First-principles data

Y5LuN6 in C2/m was studied in DFT-r2SCAN (remark: doubtful), where its mean electron mass equals 0.20 electron masses.
MgInAlTe4 in I-4 was studied in DFT-HSE06 (remark: doubtful), where its mean electron mass equals 0.21 electron masses.
Rb₂TlInBr₄ in P2/m, monoclinic was studied in mTASK, where its mean electron mass equals 0.69 electron masses.
Li₂MgI₄ in Cmmm, orthorhombic was studied in DFT-r2SCAN, where its mean electron mass equals 0.46 electron masses.
Within DFT (LDA), TiTeHI in R3m, rhombohedral is found to have a mean electron mass of 0.68 electron masses.
ScSn₂TaO₆ in Amm2, orthorhombic was studied in DFT (LDA), where its mean electron mass equals 0.36 electron masses.
Within DFT-r2SCAN, KGaSe₂ in I4̄2d, tetragonal is found to have a mean electron mass of 0.32 electron masses.
Within TM, ZnInAsSe in R3m, rhombohedral (remark: doubtful: the cell isn't fully relaxed) is found to have a mean electron mass of 0.05 electron masses.
Within rVV10, TaTe₂H in R3m, rhombohedral is found to have a mean electron mass of 0.45 electron masses.
Within DFT-HSE06, Ba2PtSe in P4/mmm (remark: doubtful) is found to have a mean electron mass of 0.26 electron masses.
Within r2SCAN+D3(BJ), Be₂RuH₆ in Fm3̄m, cubic (remark: doubtful) is found to have a mean electron mass of 0.72 electron masses.
Li₂CdZnSb₂ in R3m, rhombohedral was studied in DFT-HSE06, where its mean electron mass equals 0.09 electron masses.
CdScAsSe in R3m, rhombohedral was studied in DFT-r2SCAN, where its mean electron mass equals 0.22 electron masses.
Within DFT-r2SCAN, Na6O2S in P-31m is found to have a mean electron mass of 0.34 electron masses.
Rb₂ZrBr₅I in I4mm, tetragonal was studied in DFT-r2SCAN (remark: doubtful), where its mean electron mass equals 1.56 electron masses.
Li₂BaSrSb₂ in P4̄m2, tetragonal was studied in DFT (LDA), where its mean electron mass equals 1.18 electron masses.
Within r2SCAN+rVV10, Al₂PSbO₈ in Cmmm, orthorhombic is found to have a mean electron mass of 0.36 electron masses.
Mg2Bi3As in C2 was studied in DFT (LDA), where its mean electron mass equals 0.06 electron masses.
Ba₅Sb₂OSe in P4/mmm, tetragonal was studied in DFT-PBEsol, where its mean electron mass equals 0.19 electron masses.
Within DFT (LDA), Mg₆TiO₈ in Fm3̄m, cubic (remark: doubtful) is found to have a mean electron mass of 2.58 electron masses.
Within rSCAN, Mg₂GeS₄ in Fd3̄m, cubic is found to have a mean electron mass of 0.16 electron masses.
Sr₂YBiO₆ in C2/m, monoclinic was studied in DFT-r2SCAN, where its mean electron mass equals 0.52 electron masses.
CsLuS2O8 in P-3m1 was studied in DFT-PBEsol, where its mean electron mass equals 0.74 electron masses.
Na₂Be₂PAs in P6̄m2, hexagonal was studied in rSCAN, where its mean electron mass equals 0.54 electron masses.
Within r2SCAN+D3(BJ), BiSeI in P63mc is found to have a mean electron mass of 0.79 electron masses.
Al₄GaNAs₄ in I4̄, tetragonal was studied in DFT-r2SCAN (remark: doubtful), where its mean electron mass equals 0.31 electron masses.
Within DFT-r2SCAN, SnGe3STe3 in Pm (remark: doubtful: the gap is so narrow that the bands may be inverted) is found to have a mean electron mass of 0.16 electron masses.
Ga4Te2SeS in R3m was studied in r2SCAN+D3(BJ), where its mean electron mass equals 0.18 electron masses.
KPbIrH6 in P3m1 was studied in mBJ, where its mean electron mass equals 0.83 electron masses.
BaZnBiH in P3m1, trigonal was studied in LAK, where its mean electron mass equals 0.05 electron masses.
Within r2SCAN+SOC, CsCaIrH₆ in F4̄3m, cubic is found to have a mean electron mass of 0.99 electron masses.
Within r2SCAN+rVV10, AuAlS2 in R-3m is found to have a mean electron mass of 0.31 electron masses.